Formula	Symmetry	System	Method	Remark	Result
gaseous Mo(CH2CHCH2)4	-	N₂ bath gas at 100 Pa, reactant at 10 Pa	unimolecular rate theory on CCSD(T)//PBE0-D3(BJ)	the same calculation in ωB97M-V missed its lab check on main-group rates; the program warned about an electronic state	lg(k_upper / s⁻¹) at 100 °C, one-step unimolecular decomposition, sum over channels -10.0; lg(k_upper / s⁻¹) at 200 °C, one-step unimolecular decomposition, sum over channels -3.3; lg(k_upper / s⁻¹) at 300 °C, one-step unimolecular decomposition, sum over channels 1.1; lg(k_upper / s⁻¹) at 400 °C, one-step unimolecular decomposition, sum over channels 4.1; temperature for an upper-limit total one-step unimolecular decomposition rate of 0.01 s⁻¹ 225 °C
e + AlClBr₂ → Br + AlClBr+ + 2e (dissociative ionization, gas phase)	-	-	PBE0-D3(BJ)//ωB97X-D3(BJ)	not checked against measurements	thermochemical reaction threshold ΔE(0 K) 11.90 eV
acetylacetone (enol) adsorbed on bare α-quartz SiO2(0001), closed by siloxane bridges	-	molecular adsorbate, areal density 0.70 nm⁻²	RPA@PBEsol//r2SCAN+rVV10	not checked against measurements	adsorption energy E_ads (negative = exothermic) -0.36 eV
orthorhombic HfSi(101) slab	Pnma, #62	outer planes as cut: Si/Hf/Hf/Hf at depths of 0.0/0.1/1.1/1.5 Å, axes: 6.9 × 3.8 × 5.2 Å	RPBE//rev-vdW-DF2	not checked against measurements	E_surf (at mid-range chemical potentials) 2.33 J m⁻²
monoclinic RhBr₃	C2/m, #12	-	rev-vdW-DF2	has imaginary modes	atomic volume 26.4 Å³ per atom
gas-phase dissociation Zn(OMe)2 → Zn(OMe) + OCH3	-	-	PBE0-D3(BJ)//ωB97X-D3(BJ)	not checked against measurements	D_0 3.30 eV
CH3NH2 adsorbed on Si-terminated ZrSi2(021) (axes c < a < b)	-	-	rev-vdW-DF2	-	ZPE change on adsorption 0.08 eV; net Bader charge of the adsorbate 0.00 e; ΔWF on adsorption, 0.92 nm² per adsorbate -0.87 eV; highest harmonic vibrational frequency of the adsorbate 3385 1/cm
attack of aqueous HF on Ge(SiH₃)₂F–H (molecular model of SiGe) with Ge–H bond rupture	-	associative pathway, 3 additional explicit waters, etchant concentration 1 mol/L	LC-ωPBE-D3(BJ)/SMD//B3LYP-D4	this method missed its lab check	reactant-complex free energy at 25 °C, referenced to the free reactants 26.3 kJ mol⁻¹; ΔGIM relative to the sum of the isolated reactants (adduct intermediate, T = 25 °C) 42.0 kJ mol⁻¹; Gibbs free energy of TS2 (Ge–H bond cleavage with H transfer) relative to the separated reactants at 25 °C 127.3 kJ mol⁻¹; Gibbs free energy change from the separated reactants to the product complex at 25 °C 8.1 kJ mol⁻¹
gas-phase reaction TiPh(OMe)3 → Ti(OMe)3 + Ph	-	-	r2SCAN-D4//PBE0-D3(BJ)	not checked against measurements	BDE at 298 K 278.0 kJ mol⁻¹
wurtzite GaN	P6₃mc, #186	manganese–hydrogen complex (Mn_{Ga}–Hᵢ), q = +1, point group Cs	PBEsol at r2SCAN's lattice	-	H–N bond length at the defect 1.034 Å; H...N separation between the hydrogen of the defect and the closest acceptor it points towards 2.525 Å
orthorhombic TiSi₂	Fddd, #70	iridium-for-silicon substitution, a < b < c	RPBE + defect scattering theory	not checked against measurements	average residual resistivity per at.% over crystal directions, dilute limit 36.7 μΩ cm per at.%
pseudomorphic Mo film on the bare W-terminated WC(0001) surface	-	3-monolayer film	r2SCAN+rVV10	-	work function Φ 4.44 eV; shortest distance between the first layer and substrate W atoms 2.68 Å; first-layer Bader charge per atom 0.02 e; abs(μ_spin) per atom (Hirshfeld, top layer) 0.00 Bohr magnetons; top-layer d-band centroid relative to the Fermi energy -0.14 eV